When Rb3LaCl6 (R-3) is calculated with DFT (PBEsol), the static dielectric constant κ is 5.9.

We ran PBEsol+SOC on hexagonal AlCo3Ge2 (P6/mmm, No. 191) (on the lattice of SnCo3Ge2) and found that its magnetization M is 0.03 μB/atom.

When cubic Ti3In (Pm-3m, No. 221) is calculated with HSE06 hybrid DFT (remark: doubtful), the average vF is 3.112 10⁵ m/s.

We ran r2SCAN meta-GGA on orthorhombic HfZrB4 (Pmmm, No. 47) and found that its electron-phonon coupling constant λ is 0.131 and its electron mean free path λ (300 K) is 45.84 nm.

We ran HSE06 hybrid DFT on In3Al2P3As2 (Imm2) and found that its mean atomic volume is 24.5 Å3/atom.

When orthorhombic VRu3 (Pmm2, No. 25) is calculated with HISS, the density of states N(E) averaged over approximately EF ± 0.2 eV is 0.658 states/eV per atom and the average vF is 4.373 10⁵ m/s.

We ran HSE06 hybrid DFT on trigonal Ga6P3As2Sb (P3m1, No. 156) and found that its computed smallest valence-to-conduction band gap at the same k-point is 0.308 eV and its mh* (harmonic average over directions) is 0.211 m₀.

When monoclinic InGaAlAs3 (Cm, No. 8) is calculated with DFT (PBEsol), the electron effective mass m* is 0.04 m₀.

We ran r2SCAN meta-GGA on tetragonal Y3Fe2In (P4/mmm, No. 123) (remark: doubtful: it relaxed to a cell whose proportions differ from the given one's by over 8%) and found that its ΔEf is -0.09 eV/atom.

We ran DFT (PBEsol) on cubic RbKBr2 (Fm-3m, No. 225) and found that its computed smallest valence-to-conduction band gap at the same k-point is 4.202 eV.

We ran r2SCAN meta-GGA on MgCd2ZnSe4 (Amm2) and found that its ΔEf is -0.95 eV/atom.

When rhombohedral Ga3Al2P4N (R3m, No. 160) is calculated with MACE-MPA-0 (machine-learned potential), the elastic modulus C44 is 37.11 GPa, the isotropic Poisson ratio (VRH) is 0.307, the Vickers hardness HV from an empirical formula is 5.900 GPa, the polycrystalline longitudinal sound velocity is 6.330 km/s, the isotropic aggregate VS is 3.340 km/s and the θD from elastic constants is 416.5 K.